r²SCAN+U run on monoclinic Ni2O5S (C2/m), at 300 K finished: v_median of heat carriers along the axis of largest κ = 2.2 km s⁻¹, median lifetime of the phonons responsible for heat conduction along the easiest heat-flow direction = 1.9 ps
r²SCAN+U run on beta-VO5S, at 300 K finished: median vg of heat-carrying phonons along the direction of lowest κ = 2.7 km s⁻¹, median lifetime of heat-carrying phonons along the direction of lowest thermal conductivity = 9.1 ps
r²SCAN run on GeO2 (I-4m2), at 600 K finished: v_median of heat carriers along the axis of largest κ = 2.5 km s⁻¹
r²SCAN run on trigonal SrB12H12 (P31c), at 300 K finished: median group velocity vg of the heat carriers = 2.5 km s⁻¹